Calculated properties

aqueous [SiF3(OH)2]⁻, trigonal bipyramidal, singlet by B3LYP-D4/C-PCM with no outer waters -> harmonic wavenumber of the highest-frequency mode 3818 1/cm
[Co(CH<sub>4</sub>N<sub>2</sub>S)(H<sub>2</sub>O)<sub>5</sub>]²⁺(aq), octahedral, quartet, ligand bound by 1 S; ligand, in any protonation state: thiourea by B3LYP-D4/C-PCM with no outer waters -> harmonic wavenumber of the highest-frequency mode 3828 1/cm
aqueous [Ni(C<sub>6</sub>H<sub>6</sub>O<sub>7</sub>)(H<sub>2</sub>O)<sub>3</sub>] complex, octahedral, triplet, ligand bound by 1 alcohol OH and 2 carboxyl O, protonated at carboxyl O and coordinated alcohol O; ligand, in any protonation state: citrate by B3LYP-D4/C-PCM with no outer waters -> harmonic wavenumber of the highest-frequency mode 3826 1/cm
[Au(C<sub>2</sub>H<sub>8</sub>NO)(OH)(H<sub>2</sub>O)<sub>2</sub>]³⁺ in aqueous solution, square planar, singlet, ligand bound by 1 amine N, protonated at alcohol O ×2; ligand, in any protonation state: ethanolamine by B3LYP-D4/C-PCM with no outer waters (remark: a structure keeps a stray imaginary mode) -> harmonic wavenumber of the highest-frequency mode 3724 1/cm
aqueous [TaO(C<sub>3</sub>H<sub>7</sub>NO<sub>2</sub>)(OH)<sub>3</sub>(H<sub>2</sub>O)] complex, distorted octahedral, singlet, ligand bound by 1 carboxyl O, protonated at amine N; ligand, in any protonation state: L-alaninate by B3LYP-D4/C-PCM with no outer waters -> harmonic wavenumber of the highest-frequency mode 3827 1/cm
aqueous species Al(HO<sub>2</sub>)(OH)(H<sub>2</sub>O)<sub>4</sub>⁺, octahedral, singlet, ligand bound by 1 O, protonated at O; ligand, in any protonation state: peroxide by B3LYP-D4/C-PCM with no outer waters -> harmonic wavenumber of the highest-frequency mode 3851 1/cm
aqueous [Cr(HO<sub>2</sub>)<sub>3</sub>(H<sub>2</sub>O)<sub>3</sub>] complex, octahedral, quartet, ligand bound by 3 O, protonated at O ×3; ligand, in any protonation state: peroxide by B3LYP-D4/C-PCM with no outer waters -> harmonic wavenumber of the highest-frequency mode 3785 1/cm
aqueous species Ba(OH)(H<sub>2</sub>O)<sub>7</sub>⁺, distorted dodecahedral, singlet by B3LYP-D4/C-PCM with no outer waters -> harmonic wavenumber of the highest-frequency mode 3849 1/cm
[In(C<sub>2</sub>H<sub>4</sub>NO<sub>2</sub>)(H<sub>2</sub>O)<sub>4</sub>]²⁺(aq), octahedral, singlet, ligand bound by 1 O on N and 1 carbonyl O, protonated at amide N; ligand, in any protonation state: acetohydroxamate by B3LYP-D4/C-PCM with no outer waters -> harmonic wavenumber of the highest-frequency mode 3797 1/cm
aqueous [Au(C2O4)(H2O)2]⁺, square planar, singlet, ligand bound by 2 carboxyl O; ligand, in any protonation state: oxalate by B3LYP-D4/C-PCM with no outer waters -> harmonic wavenumber of the highest-frequency mode 3721 1/cm
[CoF(H<sub>2</sub>O)<sub>5</sub>]²⁺(aq), octahedral, S = 0 by B3LYP-D4/C-PCM with no outer waters -> harmonic wavenumber of the highest-frequency mode 3770 1/cm
aqueous [Sn(C<sub>3</sub>H<sub>2</sub>O<sub>4</sub>)(OH)<sub>2</sub>(H<sub>2</sub>O)<sub>2</sub>] complex, octahedral, singlet, ligand bound by 2 carboxyl O; ligand, in any protonation state: malonate by B3LYP-D4/C-PCM with no outer waters -> harmonic wavenumber of the highest-frequency mode 3793 1/cm
[Co(NH<sub>3</sub>)(H<sub>2</sub>O)<sub>5</sub>]³⁺ in aqueous solution, octahedral, S = 0 by B3LYP-D4/C-PCM with no outer waters -> harmonic wavenumber of the highest-frequency mode 3772 1/cm
aqueous [TiO(C<sub>3</sub>H<sub>2</sub>O<sub>4</sub>)(H<sub>2</sub>O)<sub>3</sub>] complex, distorted octahedral, singlet, ligand bound by 2 carboxyl O; ligand, in any protonation state: malonate by B3LYP-D4/C-PCM with no outer waters -> harmonic wavenumber of the highest-frequency mode 3838 1/cm
aqueous [As(C<sub>2</sub>H<sub>3</sub>O<sub>2</sub>)(OH)<sub>2</sub>] complex, trigonal pyramidal, singlet, ligand bound by 1 carboxyl O; ligand, in any protonation state: acetate by B3LYP-D4/C-PCM with no outer waters -> harmonic wavenumber of the highest-frequency mode 3752 1/cm
aqueous [Co(C<sub>6</sub>H<sub>5</sub>O<sub>7</sub>)(H<sub>2</sub>O)<sub>3</sub>] complex, octahedral, singlet, ligand bound by 1 alcohol O and 2 carboxyl O, protonated at carboxyl O; ligand, in any protonation state: citrate by B3LYP-D4/C-PCM with no outer waters -> harmonic wavenumber of the highest-frequency mode 3796 1/cm
aqueous species In(H<sub>2</sub>PO<sub>4</sub>)<sub>2</sub>(H<sub>2</sub>O)<sub>4</sub>⁺, octahedral, singlet, ligand bound by 2 phosphoryl O, protonated at phosphoryl O ×4; ligand, in any protonation state: phosphate by B3LYP-D4/C-PCM with no outer waters -> harmonic wavenumber of the highest-frequency mode 3780 1/cm
aqueous species Pt(OH)<sub>3</sub>(H<sub>2</sub>O)<sub>3</sub>⁺, octahedral, S = 0 by B3LYP-D4/C-PCM with no outer waters -> harmonic wavenumber of the highest-frequency mode 3755 1/cm
aqueous [Si(C9H6NO)(OH)3], trigonal bipyramidal, singlet, ligand bound by 1 phenolic O and 1 ring N; ligand, in any protonation state: 8-hydroxyquinolinate by B3LYP-D4/C-PCM with no outer waters -> harmonic wavenumber of the highest-frequency mode 3824 1/cm
aqueous [TiOCl<sub>2</sub>(H<sub>2</sub>O)<sub>3</sub>] complex, singlet state, distorted octahedral geometry by B3LYP-D4/C-PCM with no outer waters (remark: a structure keeps a stray imaginary mode) -> harmonic wavenumber of the highest-frequency mode 3840 1/cm
[Ge(OH)<sub>5</sub>]⁻ dissolved in water, triangular bipyramid, multiplicity 1 by B3LYP-D4/C-PCM with no outer waters -> harmonic wavenumber of the highest-frequency mode 3813 1/cm
aqueous [Ta(C3H2O4)(OH)3(H2O)], distorted octahedral, singlet, ligand bound by 2 carboxyl O; ligand, in any protonation state: malonate by B3LYP-D4/C-PCM with no outer waters -> harmonic wavenumber of the highest-frequency mode 3820 1/cm
aqueous [MoO3(H3SiO4)]⁻, tetrahedral, singlet, ligand bound by 1 O, protonated at O ×3; ligand, in any protonation state: silicate by B3LYP-D4/C-PCM with no outer waters -> harmonic wavenumber of the highest-frequency mode 3818 1/cm
aqueous-phase C<sub>5</sub>H<sub>5</sub>N, singlet; ligand, in any protonation state: pyridine by B3LYP-D4/C-PCM with no outer waters -> harmonic wavenumber of the highest-frequency mode 3210 1/cm